First-principles data

BaAgSeF (P4/nmm) / vdW-DF3-opt1 / formation energy from the elements -2.16 eV atom⁻¹
Al2GaP2As (I4mm) / HSE (remark: doubtful: it includes the strain energy of another functional's geometry) / formation energy from the elements -0.21 eV atom⁻¹
ZrAg$_{3}$S$_{4}$ (P-43m) / GGA-PBEsol / formation energy from the elements -0.50 eV atom⁻¹
NbWMn2 (P4/mmm, #123), ordered P4/mmm structure with 67% unlike-atom pairs / GGA-PBEsol / formation energy from the elements -0.03 eV atom⁻¹
Mg$_{4}$Bi$_{2}$N (I4/mmm) / GGA-PBEsol / formation energy from the elements -0.45 eV atom⁻¹
Ti3Ni2Cu2Al (Pmm2) / PET-OMat-S (machine-learned potential) / formation energy from the elements -0.29 eV atom⁻¹
Ti2SiBiTe2 (P-4m2) / r2SCAN+rVV10 / formation energy from the elements -0.38 eV atom⁻¹
Sc$_{3}$RuRh$_{2}$Ga$_{3}$ (P-62m) / SevenNet-l3i5 (machine-learned potential) / formation energy from the elements -0.80 eV atom⁻¹